Formula & Space group & System & Theory & Remark & Result \\
\hline
gaseous Nb(NH2)5 & - & name: pentaamidoniobium & ωB97M-V without VV10//ωB97X-D3(BJ) & - & dipole moment 0.21 D \\
ZrCp(NMe2)3 adsorbed on chlorinated monoclinic HfO2(-111), with 2.3 terminal Cl and 6.9 bridging Cl per nm² & - & adsorbed as the whole molecule, 0.76 per square nanometre & r²SCAN+rVV10 & not checked against measurements & adsorption energy (negative if bound) -0.73 eV \\
an O vacancy near the interface of amorphous SiO2 on amorphous InGaZnO4 & - & 0.3 Å into the amorphous SiO2 from interface 1, total charge +2, reaction: H in the O vacancy + H on a nearby anion → the vacancy + H2 & HISS & one path at one site in one model; the H2 is bound to the site; the end is hardly a minimum; not checked against measurements & reverse barrier 0.02 eV; reaction energy (final less initial state) 2.03 eV \\
bare Cu(111) & - & ordered monolayer of the phosphonic acid C8H19O3P (R-PO(OH)2 → RPO3H* + ½ H2, R = octyl), 5.21 molecules per nm², 2 per cell & BEEF-vdW on rev-vdW-DF2 geometries & not checked against measurements & reaction energy per molecule (from the uncoated surface and the gas, negative if favourable) -1.19 eV; work function of the uncoated surface 4.99 eV \\
non-crystalline In–Ga–Zn oxide with [In]:[Ga]:[Zn] = 4:2:3 & - & O atom (bonded to 2 In and 1 Ga; 3.27 Å from the defect) at an O vacancy holding two H (charge +2; as one H on metal and a hydroxyl; the missing O was bonded to 3 In; nearest metals In at 2.1 Å, In at 2.5 Å, Zn at 2.8 Å, In at 2.9 Å and Zn at 3.4 Å) & r2SCAN meta-GGA & not checked against measurements; a learned potential made the glass; without the cell's charged background, about 0.2 eV higher per unit of positive charge; with the core hole its sign may differ & initial-state O 1s binding-energy shift (relative to its element's mean in the defect-free film) 0.37 eV; initial-state O 1s binding-energy shift (relative to the same atom without the defect) 0.00 eV \\
amorphous InGaZnO4 of low density (5.53 g/cm³) & - & In atom (bonded to 5 O at 2.04 to 2.28 Å), defect-free, quenched sample 8 & HSE06 on r²SCAN geometries & such values missed their lab check, which had only other elements; a learned potential made the glass & quadrupole coupling C_Q of ¹¹⁵In 326 MHz \\
amorphous phase of Si3N4 & - & reaction Si-N + H2 → Si-H + H-N of one molecule with one Si-N bond, for one 1.75 Å Si–N linkage taken as typical, its attacked Si having 4 bonds to N and its outgoing N bridging 3 Si at 113° and 123° to the linkage, computed at the transition state & r²SCAN+rVV10 & a learned potential made the glass; the attacked bond doesn't fully break & imaginary wavenumber with the rest of the glass held still 1406 cm-1; distance from the attacked Si to the leaving N 1.90 Å; distance from the attacked Si to the molecule's attacking H 1.69 Å; distance from the molecule's attacking H to the transferred H 1.08 Å; distance from the leaving N to the transferred H 1.30 Å \\
SiO2(101) surface in the α-cristobalite phase with a silanol number of 4.9 OH/nm² (single silanols) & - & etch step (*O)3SiF + PF3(g) → (*O)2SiF2 + *OPF2 (PF3 breaking the Si-O back bond), A_cell = 1.63 nm² & transition-state theory on HSE06-D3(BJ)//r²SCAN+rVV10 with a CCSD(T) cluster correction & r2SCAN+rVV10 missed its lab check on barriers & log10 of the rate of crossing the barrier in s⁻¹ (from the gas at 1 Torr, per free site, 25 °C) -34.3; log10 of the rate of crossing the barrier in s⁻¹ (from the gas at 1 Torr, per free site, 250 °C) -19.1; log10 of the rate of crossing the barrier in s⁻¹ (from the gas at 1 Torr, per free site, 600 °C) -10.8; log10 of the rate constant of crossing the barrier in s⁻¹ (from the adsorbed state, 25 °C) -27.8; log10 of the rate constant of crossing the barrier in s⁻¹ (from the adsorbed state, 250 °C) -11.0; log10 of the rate constant of crossing the barrier in s⁻¹ (from the adsorbed state, 600 °C) -2.0 \\
CO on the 2×1 Ge(100) surface, each dimer half OH- and half H-terminated, with the OH ends all on one side of the row & - & adsorbed as the whole molecule, 0.78 per square nanometre & RPBE-D3//r²SCAN+rVV10 & not checked against measurements; at best metastable, as a reacted form is lower in r2SCAN+rVV10 & adsorption energy (negative if bound) -0.20 eV \\
electron-attachment-induced cleavage of vapor-phase TaH2F into neutral TaH2 and the atomic fluorine anion & - & - & CCSD(T)//ωB97X-D3(BJ) & not checked against measurements; a ground state's spin is unsure & thermochemical threshold energy at 0 K 3.56 eV \\
bare Ru(0001) slab & - & reaction Ru(EtCp)(dmpd) → C14H19Ru* + H* (by C-H scission; Ru(EtCp)(dmpd) = (2,4-dimethylpentadienyl)(ethylcyclopentadienyl)ruthenium) at a full inhibitor layer of pyridine (bound by pyridine → pyridine*; 2.5 per nm²), 1.57 nm² slab cell, gas phase at 10 Pa & transition-state theory on r²SCAN+rVV10 & not checked against measurements; with estimated vibrations & Arrhenius activation energy of the reaction from the adsorbed state (250 °C) 1.58 eV; log10 of the prefactor of the reaction from the adsorbed state in s⁻¹ (250 °C) 14.0; log10 of the rate constant of the reaction from the adsorbed state in s⁻¹ (250 °C) -1.2; log10 of the reverse rate constant in s⁻¹ (250 °C) 8.9; log10 of the reaction probability per collision (250 °C) -12.7 \\
a free-standing (111) film of 2 cation layers cut from monoclinic (P21/c) Hf0.5Zr0.5O2 & - & Hf and Zr in alternate planes, with 4 × (O replaced by 2 F) on each face per 49 Å² cell & r²SCAN+rVV10 & not checked against measurements; it may have no barrier to the lower form; only metastable & mean cation Bader charge in cation layer 1 (counted from the face with the higher vacuum level) 2.74 e; mean cation Bader charge in cation layer 2 (counted from the face with the higher vacuum level) 2.74 e \\
ruthenium aluminide & Pm-3m & tungsten dopant on a ruthenium site, chemical potentials bounded by the elemental phases or spontaneous vacancy formation, competing compounds not considered & optB86b-vdW on r²SCAN geometries & not checked against measurements & solution energy (Ru-rich, W from bulk W) 1.40 eV; solution energy (Al-rich, W from bulk W) 0.14 eV \\
O interstitial at the asymmetric Σ27 (1 -4 1)/(-11 -4 5) grain boundary in fcc Rh (35.4° misorientation) & - & ML-potential energy ranking 3 of 146 (1 = lowest energy), solute loading 1.09 atoms per nm² & r²SCAN + Landauer transport & this method missed its lab check on pure metals' clean boundaries & specific resistance added to the clean boundary's 0.019 fΩ m²; specific resistance 0.464 fΩ m²; mean electron reflection probability (incident from the (1 -4 1) grain) 52.4 %; mean electron reflection probability (incident from the (-11 -4 5) grain) 52.0 %; Landauer conductance per area 1.125 ×10¹⁵ S/m² \\
missing O atom near the interface of an Al2O3 film on GaN(0001) & - & 1.1 Å into the amorphous Al2O3 from interface 1, the Ga face, (0001), of GaN against Al2O3, total charge +1, reaction: H in the O vacancy → the vacancy + H on a nearby anion & r²SCAN + harmonic transition-state theory & one path at one site in one model; only H's modes are counted; no tunnelling; not checked against measurements & kinetic isotope effect on the forward rate, hydrogen over deuterium (at 125 °C) 1.7; kinetic isotope effect on the forward rate, hydrogen over deuterium (at 400 °C) 1.5; kinetic isotope effect on the reverse rate, hydrogen over deuterium (at 125 °C) 5.4; kinetic isotope effect on the reverse rate, hydrogen over deuterium (at 400 °C) 2.8 \\
clean TiN (100) facet & - & bis(ethylbenzene)molybdenum adsorbed, in-plane cell area 1.16 nm² & transition-state theory on rev-vdW-DF2//r²SCAN+rVV10 & not checked against measurements; a structure isn't fully relaxed & Arrhenius activation energy of molecular desorption (250 °C) 0.93 eV; log10 of the rate constant of molecular desorption in s⁻¹ (150 °C) 6.9; log10 of the rate constant of molecular desorption in s⁻¹ (250 °C) 9.0; log10 of the rate constant of molecular desorption in s⁻¹ (350 °C) 10.4; log10 of the rate constant of molecular desorption in s⁻¹ (450 °C) 11.4 \\